Calculated properties

crystal  symmetry  functional  result
RhIn5Te3O18  C2  an optimally tuned hybrid with spin-orbit coupling  calculated band gap 2.49 eV
LaMnSi  P4/nmm  r²SCAN  calculated density 5.54 g/cc; energy relative to the most stable decomposition products -43 meV per atom; energy of cohesion 4.55 eV/atom